Computed values

orthorhombic perovskite ScYO<sub>3</sub> by PBE → relative energy vs. the P2/m polymorph -88.50 meV atom⁻¹